DFT results

[r2SCAN+rVV10] HBr-covered hexagonal La₂O₃(0001) (0.8 HBr per nm², starting from the bare surface), 1.20 nm² cell (remark: from a provisional projection): ⟨ICOHP⟩ of Br–La bonds, added Br bound to 1 La = -2.19 eV, average Br–La ICOBI of added Br atoms coordinated to 1 La = 0.38